Simulation summary

| formula | symmetry | system | method | result |
|---|---|---|---|---|
| BiS2Sb3Se2Te2 | Pm | -3.6% strain along the [100] axis, no transverse cell relaxation | rev-vdW-DF2 | energy relative to the unstrained cell 9.220 meV/atom; uniaxial stress, positive in tension -2.865 GPa |
| ordered Sn0.5Si3.5Ge3C | R3m | +0.8% equibiaxial strain in (0001) | GGA-PBEsol | energy relative to the unstrained cell 1.435 meV/atom; mean in-plane stress, positive in tension 1.529 GPa |
| ordered CuGa0.5Al0.5O2 | P-3m1 | +1.6% equibiaxial strain in (0001) | r2SCAN meta-GGA | energy relative to the unstrained cell 5.046 meV/atom; mean in-plane stress, positive in tension 5.037 GPa |
| Hf4S3Se7Sn | P3m1 | [1-100] axis strained uniaxially by +0.8% | rev-vdW-DF2 | energy relative to the unstrained cell 0.516 meV/atom; uniaxial stress, positive in tension 0.902 GPa |
| Ca2Sb2Zn | C2/m | +1% equibiaxial strain in (010) | MACE-MPA-0 (machine-learned potential) | energy relative to the unstrained cell 1.216 meV/atom; mean in-plane stress, positive in tension 0.692 GPa |
| fcc silver | - | +1.5% equibiaxial strain in (110) | SevenNet-0 (machine-learned potential) | energy relative to the unstrained cell 2.225 meV/atom; mean in-plane stress, positive in tension 1.328 GPa |
| Ag5Cu | Cmmm | +3% equibiaxial strain in (001) | GGA-PBEsol | energy relative to the unstrained cell 4.761 meV/atom; mean in-plane stress, positive in tension 1.459 GPa |
| Sb2Se2Te | R-3m | +2% uniaxial strain along [11-20] | rVV10 | energy relative to the unstrained cell 1.938 meV/atom; uniaxial stress, positive in tension 1.026 GPa |